First-principles data

Q: What does HSE06 give for monoclinic LiCuAl2Se2S2 (C2)?
A: The computed direct gap Eg,dir is 3.358 eV and the orientationally averaged effective hole mass (harmonic average) is 1.102 m_0.

Q: What does r²SCAN+rVV10 give for trigonal CaB2F8 (P-3m1) (+1.6% (0001) biaxial strain)?
A: The computed direct gap Eg,dir is 8.425 eV.

Q: What does M06-HF give for orthorhombic In5GaP4Sb2 (Pmm2) (-0.8% (010) biaxial strain)?
A: The computed direct gap Eg,dir is 5.067 eV.

Task: estimate the M06-2X result for rhombohedral Ag3NO3Se (R3c).
Answer: computed direct gap Eg,dir 5.043 eV

Task: estimate the HSE06 result for BaTi2O5 (Pnma) (+0.75% biaxial strain in the (100) plane).
Answer: computed direct gap Eg,dir 4.688 eV

Q: What does B1WC give for monoclinic Sr2LuInTe4 (strontium lutetium indium telluride) (P2/m) (in the unit cell of Sr2LaInTe4)?
A: The computed direct gap Eg,dir is 1.415 eV.

Task: estimate the HSEsol result for orthorhombic Cu2TiSe2Te (Imm2).
Answer: computed direct gap Eg,dir 1.295 eV

Task: estimate the HSE06+D3(BJ) result for C14H12Ag2F6N4S4 (P-1) (remark: doubtful: the cell isn't fully relaxed).
Answer: computed direct gap Eg,dir 2.625 eV

Task: estimate the B3LYP result for orthorhombic POCl3 (Pmn2_1).
Answer: computed direct gap Eg,dir 6.751 eV and median optical transition energy 12.28 eV

Q: What does rVV10 give for monoclinic InAlTeSe2 (Cm)?
A: The computed direct gap Eg,dir is 0.294 eV.

Task: estimate the rev-vdW-DF2 result for rhombohedral SeS2 (R-3m).
Answer: computed direct gap Eg,dir 0.867 eV

Q: What does PBEsol give for triclinic Al3GaP4S12Se4 (P1) (-1% (001) biaxial strain)?
A: The computed direct gap Eg,dir is 1.847 eV.

Q: What does revM06 give for In4Al2NAs5 (P3m1) (at 1.5 GPa)?
A: The computed direct gap Eg,dir is 1.309 eV.

Q: What does HSE06 give for Zn3Cd3S5Se (P1) (on the lattice of Mg3Zn3S5Se)?
A: The computed direct gap Eg,dir is 2.730 eV.

Q: What does LDA give for cubic KBaP (potassium barium phosphide) (F-43m)?
A: The computed direct gap Eg,dir is 1.216 eV.

Q: What does r2SCAN give for monoclinic Mg2SnZnO4 (magnesium tin zinc oxide) (P2/m) (at 4 gigapascals)?
A: The computed direct gap Eg,dir is 1.472 eV.

Task: estimate the MS-B86bl result for LuGa2Al4P7 (Imm2).
Answer: computed direct gap Eg,dir 1.560 eV

Q: What does HSE06 give for monoclinic Rb2Na2Cu2SbP (Pm)?
A: The computed direct gap Eg,dir is 1.400 eV and the median optical transition energy is 3.810 eV.

Task: estimate the LAK result for monoclinic InGa3AlSb5 (indium gallium aluminum antimonide) (Cm) (+3% uniaxial deformation along [1-100]).
Answer: computed direct gap Eg,dir 0.216 eV

Task: estimate the MN12-SX result for KTlAu2I4 (I222) (-2.4% biaxial strain in the (010) plane).
Answer: computed direct gap Eg,dir 3.373 eV and orientationally averaged effective hole mass (harmonic average) 1.520 m_0

Task: estimate the evGW@r²SCAN result for chalcopyrite CuGaTe2 (I-42d) (+1% strain along the [110] axis, no transverse cell relaxation).
Answer: computed direct gap Eg,dir 1.104 eV
Experiment gives CuGaTe2 (I-42d) a band gap of 1.24 eV (300 K, p-type).

Task: estimate the HSE06 result for monoclinic Sn3Ge5Te8 (Cm).
Answer: computed direct gap Eg,dir 0.289 eV

Q: What does HSE06 give for Bi2Te3 (Fdd2)?
A: The computed direct gap Eg,dir is 0.774 eV.
In experiments on Bi2Te3 (R-3m), the smallest direct gap is 0.18 eV.

Q: What does r2SCAN give for InSnO3 (P-31m) (-0.8% biaxial strain in the (0001) plane)?
A: The computed direct gap Eg,dir is 1.783 eV.

Task: estimate the HSE06 result for hexagonal LaSH (P-6m2) (at 12 gigapascals).
Answer: computed direct gap Eg,dir 3.204 eV and orientationally averaged effective hole mass (harmonic average) 0.355 m_0

Task: estimate the GW (G0W0 from r²SCAN) result for rhombohedral InGa3BP5 (R3m) (-1.5% (11-20) biaxial strain).
Answer: computed direct gap Eg,dir 0.819 eV

Task: estimate the r2SCAN result for In2SbAsS6Se2 (P1).
Answer: computed direct gap Eg,dir 2.026 eV

Q: What does PBEsol give for rhombohedral CdAlAsTe (R3m)?
A: The computed direct gap Eg,dir is 0.363 eV.

Task: estimate the HSE06 result for triclinic Ba10N4SeS3 (P1).
Answer: computed direct gap Eg,dir 1.551 eV, Voigt–Reuss–Hill shear modulus 14.17 GPa, VRH-averaged elastic modulus E 36.97 GPa, Voigt-Reuss-Hill Poisson ratio ν_VRH 0.305, polycrystalline longitudinal elastic wave velocity vl 3.249 km s⁻¹ and transverse acoustic velocity vT in polycrystalline form 1.722 km s⁻¹

Q: What does DD-RSH-CAM give for C8H4N2 (P21/c) (at 1 GPa)?
A: The computed direct gap Eg,dir is 5.611 eV.

Q: What does HSE06 give for rhombohedral Na3ScCl6 (sodium scandium chloride) (R-3)?
A: The computed direct gap Eg,dir is 5.832 eV.

Q: What does SCAN0 give for Mg2Pb2P3As (C2)?
A: The computed direct gap Eg,dir is 1.747 eV.